formula & symmetry & functional & visible light transmission (VLT) through a 10 nm film [%] & energy width ΔE of the hyperbolic window [eV] & absorptive part ε_2 of the interband dielectric function averaged from 800 to 2500 nm \\
\hline
hexagonal rhenium diboride & - & r²SCAN & 27 & 0.28 & 1.0 \\
Ta₂LaLi₂O₇ & #139 & r²SCAN & 92 & 0.38 & 3.4 \\
Y₆CO₅ & #12 & r²SCAN & 82 & 0.00 & 12 \\
PdSr₄ & #139 & r²SCAN+rVV10 & 59 & 0.00 & 32 \\
La₅CaS₆ & #12 & r²SCAN+rVV10 & 79 & 0.00 & 8.4 \\
Cu₅Ge₂ & #166 & r²SCAN & 72 & 0.00 & 22 \\
Sr2LaTe3 & P-3m1 & r²SCAN+rVV10 & 91 & 0.38 & 4.6 \\
Hf₂ScN₃ & #164 & r²SCAN & 79 & 0.00 & 15 \\